First-principles data

VMoAlGe3 in Cm, No. 8, in the VMoSiGe3 lattice by LDA => near-Fermi-level density of states (DOS, window half-width ≈ 0.4 eV) 0.519 states/eV per atom